DFT results

* Ba2Hf2Se3Te3 (P-6m2), P = 2 GPa: PBE density of states N(E) averaged over approximately EF ± 0.2 eV 0.287 states/eV per atom
* CdSn2Te3 (P-3m1): r2SCAN (remark: doubtful) density of states N(E) averaged over approximately EF ± 0.2 eV 0.058 states/eV per atom
* TaNi3 (I4/mmm), in the unit cell of TaPd3: LAK density of states N(E) averaged over approximately EF ± 0.2 eV 0.466 states/eV per atom, average band velocity magnitude at EF 3.795 10⁵ m/s, maximum local spin moment 0.000 μ_B
* SnSi3C2Ge2 (Cm), ε_biax = +1% in the (010) plane, all other strains zero: PBE density of states N(E) averaged over approximately EF ± 0.2 eV 0.257 states/eV per atom, ΔE vs. the undeformed cell 1.687 meV per atom, average in-plane stress (σxx + σyy)/2 (tensile > 0) 1.739 GPa